Calculated properties

- copper aluminium ditelluride [I-42d]: r2SCAN bulk elastic modulus 56 GPa